Calculated properties

According to r2SCAN, BaCu2CrS4 (space group I222) has a maximum local spin magnetic moment μ_spin within a sphere of 1.96 μB.

At the r²SCAN+U level, CoLaBaO4 (space group P212121) shows a maximum local spin magnetic moment μ_spin within a sphere of 2.78 μB, an avg. spin splitting (VBM − 1 eV to VBM) of 0.016 eV, an average spin splitting in the lowest 1 eV of unoccupied states of 0.007 eV and a relative energy of the lowest-lying non-altermagnetic spin structure (lowest altermagnet taken as zero) of 0.0 meV per magnetic atom.

According to r2SCAN, Ba2RuIrO6 (space group R-3m) has a maximum local spin magnetic moment μ_spin within a sphere of 1.20 μB.

At the r2SCAN level, Fe3TaHf2 (space group P4/mmm) shows a maximum local spin magnetic moment μ_spin within a sphere of 1.37 μB.

At the r²SCAN+U level, double perovskite WFeCa2O6 shows a maximum local spin magnetic moment μ_spin within a sphere of 3.44 μB and a relative energy of the lowest-lying non-altermagnetic spin structure (lowest altermagnet taken as zero) of -5.0 meV per magnetic atom.

According to r2SCAN, Ru2Cr2Ba6Na2O17 (space group P63/mmc) has a maximum local spin magnetic moment μ_spin within a sphere of 1.39 μB and a relative energy of the lowest-lying non-altermagnetic spin structure (lowest altermagnet taken as zero) of -23 meV per magnetic atom.

According to r2SCAN, AlMn6Ge (space group Pm-3) has a maximum local spin magnetic moment μ_spin within a sphere of 3.31 μB.

According to r2SCAN, AlNiY3S7 (space group P63) has a maximum local spin magnetic moment μ_spin within a sphere of 1.37 μB, an avg. spin splitting (VBM − 1 eV to VBM) of 0.021 eV, an average spin splitting in the lowest 1 eV of unoccupied states of 0.010 eV and a relative energy of the lowest-lying non-altermagnetic spin structure (lowest altermagnet taken as zero) of -0.5 meV per magnetic atom.